Crystal  Symmetry  System  Functional  Remark  Result
indium(III) phosphide (InP)  No. 216  primary In recoil, 4-fold coordinated by P, 144 atoms in the cell, 0 K, knock-on direction ≈3° from [1̄1̄1̄] and 68° from an outward bond vector, P atom 4.4 Å ahead and 2.2 Å off that line  r2SCAN molecular dynamics  not checked against measurements; may be off, as a trajectory didn't conserve energy well  displacement threshold T_d for residual damage of any type 10.4 eV; TDE for Frenkel pair production (PKA or any other atom) 10.4 eV
boron nitride (BN)  -  primary N recoil, hexagonal BN structure, atom with 3 B neighbours, 192 atoms at 0 K, lattice from r2SCAN+rVV10, recoil direction [0 -1 1 0.32] (63° from a bond), passing 1.2 Å from the B atom 2.6 Å along the path  r2SCAN molecular dynamics  not checked against measurements  displacement threshold T_d for residual damage of any type 23.7 eV; TDE for Frenkel pair production (PKA or any other atom) 23.7 eV
Sb2Te3  -  recoiling Te atom, tetradymite structure, bonded to 3 Sb, 140-atom cell at 0 K, at r2SCAN+rVV10's lattice, kicked along [0.09 0.91 -1 0.08], 16° from pointing at a bonded neighbour, on a line that passes 0.8 Å from the Sb atom 2.9 Å ahead  r2SCAN molecular dynamics  not checked against measurements; an atom ends near the limit at which its site counts as vacant  TDE for Frenkel pair production (PKA or any other atom) 16.4 eV
HfO2  -  recoiling O atom, monoclinic baddeleyite structure, axes a < b < c, β = 99°, bonded to 3 Hf, 192-atom cell at 0 K, kicked along [-0.48 0.21 1], 46° from pointing at a bonded neighbour, on a line that passes 1.1 Å from the O atom 2.5 Å ahead  r2SCAN molecular dynamics  this method missed its lab check in oxides; the pseudopotentials are a few % off in the closest collision  displacement threshold T_d for residual damage of any type 84.8 eV; TDE for Frenkel pair production (PKA or any other atom) 84.8 eV